According to PET-OMAD-S (machine-learned potential), InGa3Sb4 (space group Amm2) has a formation energy of -0.10 eV per atom. At the HSE06 level, ordered Hf0.5Zr0.5GeO4 (space group I-4) shows a calculated band gap of 5.64 eV. At the LDA level, Ta3B2Si (space group C2/m) shows a lattice constant a of 5.624 Å, a lattice constant b of 3.240 Å, a lattice constant c of 8.716 Å, a density of 12.39 g/cm³, a mean distance to the nearest neighbour of 2.301 Å and a mean distance from Si to its 6 nearest neighbours of 2.628 Å. At the PET-OMAD-S (machine-learned potential) level, GaAlPSb (space group R3m) shows an elastic constant C44 of 28.54 GPa. At the r2SCAN level, the (001) surface of C54 TiGe2 (space group Fddd) (13.1 Å film) shows a density of states within about 0.2 eV of the Fermi level of 0.640 states/eV per atom. At the PBEsol+SOC level, a sheet of TaMoTe2Se2 (remark: doubtful: it includes the strain energy of another functional's geometry) shows a formation energy of -0.50 eV per atom. According to PBE, Mg3Zn3SSe5 (space group Cm) has a volume of 24.6 Å³ per atom. At the HSE06 level, ordered Hf0.25Ti0.75O2 (space group P2) shows a calculated widest gap near the Fermi level of 4.392 eV and a calculated gap between filled and empty levels of 4.392 eV.